Calculated properties

Crystal, Space group, System, Theory, Remark, Result
reaction Ir(EtCp)(chd)* → Ir(chd)* + (EtCp)* on Ir(211) precovered with 7.7 O per nm², -, "1.82 nm² cell, chd: 1,3-cyclohexadiene", harmonic transition-state theory on optB88-vdW//rev-vdW-DF2, "the same calculation in rev-vdW-DF2 missed its lab check on clean surfaces' barriers; an adsorbate's ring lies on the surface, and has nearly left its metal; the barrier may be too high, as the path starts above the reactants' lowest state; may be too fast, as any rise to the separated fragments isn't counted", "200 °C forward rate constant, log10(k/s⁻¹) 8.7; 300 °C forward rate constant, log10(k/s⁻¹) 9.6; 400 °C forward rate constant, log10(k/s⁻¹) 10.2"
monoclinic HfO2, P21/c, "Ba on Hf's site next to W on Hf's site, charge -2, spin 1, about C1 symmetry, nucleus: O with 2 Hf at 2.05 to 2.07 Å and 1 W at 2.08 Å, 2.08 Å from the atom with the most spin", r²SCAN on HSE06 geometries, -, electric quadrupole interaction constant eQV_zz/h of O-17 -3.02 MHz; integrated spin magnetization in the atom's Voronoi volume 0.073 electrons
α-cristobalite SiO2(101) with 2.4 OSiMe3 and 2.4 OH per nm², -, "reaction O-H* + AlMe3 → O-AlMe2* + CH4 (first ligand exchange), 1.63 nm² cell", HSE06-D3(BJ)//r²SCAN+rVV10 with a CCSD(T) cluster correction, not checked against measurements; includes a rearrangement after desorption, desorption energy of the gaseous byproduct -0.22 eV
diamond (C), -, "germanium–sulfur defect pair (Ge(C)–S(C)), charge -1, spin 1/2, about Cs symmetry, nucleus: Ge with 3 C at 1.77 to 1.78 Å and 1 S at 1.98 Å, part of the defect, 2.71 Å from the atom with the most spin", DFT-HSE06, the isotropic part lacks core polarization, isotropic ⁷³Ge hyperfine constant -14.5 MHz; ⁷³Ge dipolar hyperfine constant T (A∥ = a_iso + 2T) -0.33 MHz
reaction Al(N(CH3)3)* → Al* + N(CH3)3* on Rh(111) precovered with 9.9 AlCl per nm², -, surface cell area 1.01 nm², RPBE//rev-vdW-DF2, "the surface itself rearranges; the layer rearranges into a higher form than its reference, and a lower one may exist; an adsorbed state may be short-lived; the saddle has no imaginary mode on a rigid slab", activation energy from the adsorbed reactant 0.52 eV
a-InGaZnO (In:Ga:Zn = 1:2:1), -, "Zn atom (with a share of the trapped electrons; neighbours O at 2.02, 2.06 and 2.14 Å; nearest metal In at 2.59 Å; 3.03 Å from the defect) at an O vacancy holding one H (charge -1; as H on metal; the missing O was bonded to 1 In, 1 Ga and 1 Zn; nearest metals Ga at 1.8 Å, Zn at 2.1 Å, In at 2.6 Å, Zn at 3.0 Å and Ga at 3.2 Å)", HSE06 on r²SCAN geometries, "such values missed their lab check; a learned potential made the glass; it may ionize in a larger cell; metals trap two of the electrons, and in HSE06 such forms are almost never as stable as charge +1", ⁶⁷Zn quadrupole coupling constant (C_Q) -16.9 MHz; electric field gradient asymmetry parameter 0.79
a-InGaZnO (In:Ga:Zn = 4:2:3), -, "O atom (bonded to 2 In and 1 Ga; 3.45 Å from the defect) at an O vacancy with one H 2.8 Å away (charge -1; as H on metal; the missing O was bonded to 3 In; the metals nearest to the vacant site are In at 1.9 Å, In at 2.0 Å, In at 2.5 Å, In at 3.1 Å and In at 3.2 Å)", DFT-r2SCAN, "such values missed their lab check; a learned potential made the glass; metals trap two of the electrons, and in HSE06 such forms are almost never as stable as charge +1", ¹⁷O C_Q 5.15 MHz; electric field gradient asymmetry parameter 0.37
3C-SiC, -, "platinum substitutional on silicon (Pt(Si)), 3C polytype, charge +1, spin 1/2, about C1 symmetry, nucleus: Si with 4 C at 1.86 to 1.88 Å, 3.12 Å from the atom with the most spin", DD-PBE0 on HSE06 geometries, the isotropic part lacks core polarization, isotropic HFCC of ²⁹Si 10.3 MHz; silicon-29 dipolar hyperfine coupling constant (A∥ − A_iso)/2 0.30 MHz
HF-induced cleavage of the Si-C bond of Si(OH)3-CH2F in water (cluster model of an as-deposited or plasma-treated low-k film), -, "explicit solvation by 3 further H2O, 1 mol dm⁻³ etchant, associative mechanism as an alternative to the lowest route found", DLPNO-CCSD(T)/CBS//B3LYP-D4 plus ωB97M-V/SMD solvation, this method missed its lab check, activation free energy at 25 °C (largest rise from the reactants or any earlier minimum) 159.6 kJ/mol
a-InGaZnO (In:Ga:Zn = 3:2:1), -, "O atom (neighbours Ga at 1.90 Å (which has 5 O), Zn at 1.99 Å (5 O), In at 2.10 Å (6 O); 2.47 Å from the defect) at an O vacancy (charge 0; the missing O was bonded to 1 In and 2 Ga; nearest metals Ga at 1.5 Å, Ga at 1.7 Å, In at 2.7 Å, Ga at 3.3 Å and Zn at 3.6 Å)", LAK with a full core hole on r²SCAN geometries, such values missed their lab check; a learned potential made the glass, chemical shift of the O K absorption edge onset vs. the same atom with the defect absent -0.32 eV; O K-edge XAS spectral centroid relative to that of the same atom in the absence of the defect -0.39 eV
CH3_ad → CH2_ad + H_ad on Mo(321) with a pre-existing CH3 adlayer of density 7.2 nm⁻², -, surface cell area 1.11 nm², optB88-vdW//rev-vdW-DF2, not checked against measurements; the search may have missed a lower arrangement of the layer, reaction energy for separately adsorbed reactants and products -0.49 eV
initially clean buckled-dimer Si(100)-p(2×2) with 13.5 F atoms added per nm², -, "one impact of a neutral 35 eV Ar atom, incidence along the normal, b = 1.30 Å to F at height 0.8 Å above the top and b = 1.50 Å to F at height 0.6 Å above the top, aimed 0.1 Å from the highest Si atom, slab at 0 K, depths referenced to the host's highest atom, positive below, negative above", r²SCAN molecular dynamics, "one trajectory, not a mean", depth of the incident particle at 53 fs -1.53 Å; depth of the incident particle at 73.4 fs -2.07 Å; depth of the incident particle at 92.7 fs -2.64 Å; depth of the incident particle at 111.5 fs -3.22 Å
wurtzite AlN, -, "carbon–scandium defect pair (C(N)–Sc(Al)), C1 geometry, q = +3", RPBE at r²SCAN's lattice, -, C-N bond distance at the defect site 1.391 Å
orthorhombic RhSi, #62, "isolated [100] wire in vacuum, 0.94 nm in diameter,, 28 atoms/cell, cell formula Rh14Si14", DFT-r2SCAN, not checked against measurements; partly reconstructed from the ideal cut, energy per atom relative to the bulk crystal at 0 K 0.695 eV atom⁻¹; (E − E_bulk)/A at 0 K (A the nominal surface area) 1.91 J/m2
Al₁ on 1.5% biaxially strained (tensile) monolayer WS2, -, -, r²SCAN+rVV10, this method missed its lab check on metal adatoms; may depend on the cell and k-mesh, adsorption energy relative to the free atom (negative = bound) -1.217 eV
amorphous Al2O3 with 7.2 OH groups/nm², -, "F atom (in a molecule with no bond to the surface; bonded to C; F-C 1.31 Å; one of 4 alike) of intact adsorbed hexafluorobutadiene, adsorbate coverage of 0.90 per nm²", r²SCAN on r²SCAN+rVV10 geometries, "one small patch, and a learned potential made the glass; the surface is metastable, as it has a lower form", "ground-state Bader charge of F -0.68 e; QTAIM charge of F in the presence of the core hole, including the hole's charge 0.04 e; Bader electrons gained by the adsorbate upon core-hole creation (overestimates the charge transfer) 0.07; range of initial-state F 1s core-level shifts among like atoms (max − min) 0.14 eV"